When Ti4VGe3 (space group I4/mcm) is calculated with r2SCAN, the relative change in magnetic moment per unit volumetric strain, (dM/M)/(dV/V) is 6.08 and the K is 144 GPa.
We ran r2SCAN on the 237Np Mössbauer spectrum of MnPaNpO6 (space group P21/c) and found that its Np IS vs. NpAl₂ is -30 mm/s.
We ran r2SCAN on Mg₂Cu₅Zn₅ (space group Pmmm) and found that its volume is 15 A^3/atom.
We ran r2SCAN on Bi₇Ru₃O₁₈ (space group Cm) and found that its electron effective mass is 1.80 mₑ.
When Nb₄SnC₂Sb (space group P6̄m2) is calculated with r2SCAN, the G is 83.0 GPa, the Young's modulus of elasticity is 215 GPa, the Poisson's coefficient ν is 0.29, the mass per unit volume is 8.29 g/cc, the K is 171 GPa and the universal anisotropy index A^U is 0.21.
We ran r2SCAN on Sc₁₂RuIn₃ (space group P4/mmm) and found that its relative change in magnetic moment per unit volumetric strain, (dM/M)/(dV/V) is 0.00 and its K is 69.3 GPa.
We ran r2SCAN on Co₂Si₃ (space group P3̄m1) and found that its bulk modulus K is 210 GPa.
When Cu₆GaO₈Cl (space group Fm3̄m) is calculated with r2SCAN, the formation energy is -1.0 eV/atom.
When Cu₂(SO₄)₃ (space group R3̄) is calculated with r2SCAN, the ΔE to next VB (same spin) is 0.00 eV and the splitting between the highest spin-up and highest spin-down valence states is 0.07 eV.
We ran r2SCAN on SrZnGaGe₂ (space group I4̄m2) and found that its EFG Vzz (Sr) is 0.74 ×10²¹ V/m², its strontium electric field gradient (EFG) asymmetry parameter is 0.00, its modulus of the strontium nuclear quadrupole coupling e²Qq/h is 5.45 MHz, its max. NQR freq. (Sr) is 0.908 MHz, its EFG Vzz (Zn) is -1.00 ×10²¹ V/m² and its zinc electric field gradient (EFG) asymmetry parameter is 0.00.
We ran r2SCAN on MnNi₇As₂ (space group I4/mmm) and found that its mean Bader charge on manganese atoms is 0.71 e, its mean Bader charge on nickel atoms is -0.03 e and its mean Bader charge on arsenic atoms is -0.23 e.
We ran r2SCAN on SrCa₂PdN (space group P4/mmm) and found that its hyperbolic window width is 0.00 eV and its interband ε2 averaged over 800–2500 nm is 2.5.
We ran HSE06 on CaBi₂Se₄ (space group Cmcm) and found that its theoretical smallest valence-to-conduction band separation at the same k-point is 1.33 eV, its theoretical band gap in the presence of spin-orbit coupling is 0.35 eV and its theoretical lowest direct bandgap including spin-orbit interaction is 0.35 eV.
We ran r²SCAN+rVV10 on Cs2Pb2I5Br (space group Amm2) and found that its formation energy is -1.2 eV/atom.
When GaIF (space group P-1) is calculated with r2SCAN, the electronic band gap at the r2SCAN level without SOC is 2.48 eV.
When CoReO₄ (space group Cmmm) is calculated with HSE06, the maximum magnitude of the atomic-sphere moment μ(Co) is 2.57 μB and the maximum magnitude of the atomic-sphere moment μ(Re) is 0.47 μB.
We ran r²SCAN+U on TlMn₃O₈ (space group C2/m) and found that its total spin magnetic moment with spin-orbit coupling is 6.00 μB per formula unit.
When C₆H₁₀O₃N₂·H₂O (space group P1) is calculated with r²SCAN+rVV10, the electron effective mass is 2.60 mₑ.
When La₂SbS (space group P3̄m1) is calculated with r²SCAN+rVV10, the formation energy is -1.9 eV/atom.
When Li2Fe(AsO4)(CO3) (space group P21/m) is calculated with r²SCAN+U, the ΔE to next VB (same spin) is 0.01 eV.
We ran r²SCAN+rVV10 shifted to the HSE06 gap on LiPaBr6 (space group C2/m) and found that its refractive index n (λ → ∞) is 1.97, its ε_inf is 3.89, its refractive index at 589 nm is 2.05, its long-wavelength Δn is 0.048, its birefringence at 589 nm is 0.063 and its Abbe no. is 15.
We ran r2SCAN on Ni₃Au₂Al₂ (space group R3̄m) and found that its volume-normalised absorption cross-section of a small spherical particle in water over 400–700 nm is 23 μm²/μm³ and its volume-normalised absorption cross-section of a small spherical particle in water over 700–1350 nm is 5.3 μm²/μm³.
When YHf₃N₄ (space group P6₃/mmc) is calculated with r2SCAN, the shortest Hf–N bond length is 2.22 Å and the shortest Y–N bond length is 2.44 Å.
When Ca₃CrN₃ (space group P6₃/m) is calculated with r2SCAN, the 3d-projected local density of states at the Fermi level per eV per calcium atom is 0.22, the 3d-projected local density of states at the Fermi level per eV per chromium atom is 0.77 and the 2p-projected local density of states at the Fermi level per eV per nitrogen atom is 0.090.
We ran HSE06 on Mn2TeSe2 (space group Immm) and found that its theoretical band gap is 0.0 eV.
When the 119Sn Mössbauer spectrum of YNi4Sn12 (space group Im-3) is calculated with r2SCAN, the Sn isomer shift relative to CaSnO₃ or SnO₂ is 2.22 mm/s, the tin quadrupole splitting Δ is 1.19 mm/s, the EFG Vzz (Sn) is -13.4 ×10²¹ V/m² and the tin electric field gradient (EFG) asymmetry parameter is 0.66.
When Cs₂CuBrCl₆ (space group I4/mmm) is calculated with r²SCAN+rVV10, the formation energy is -1.3 eV/atom.
We ran r2SCAN on AcInIO₆ (space group P312) and found that its total spin magnetic moment with spin-orbit coupling is 0.99 μB per formula unit.
We ran HSE06 on TiSnO₄ (space group Cmmm) and found that its theoretical smallest valence-to-conduction band separation at the same k-point is 3.41 eV, its theoretical band gap in the presence of spin-orbit coupling is 3.41 eV and its theoretical lowest direct bandgap including spin-orbit interaction is 3.41 eV.
When Ho₃CuSiS₇ (space group P6₃) is calculated with r2SCAN, the electron effective mass is 0.81 mₑ.
We ran r²SCAN+rVV10 on Pb4HgCl8 (space group C2/m) and found that its mean energy of the filled chlorine 3p states measured from the valence band edge is -2.31 eV.
We ran r²SCAN+rVV10 on Cs₃CeCu₂Cl₉ (space group P3̄m1) and found that its shortest Cu–Cl bond length is 2.40 Å, its shortest Ce–Cl bond length is 2.70 Å and its shortest Cs–Cl bond length is 3.54 Å.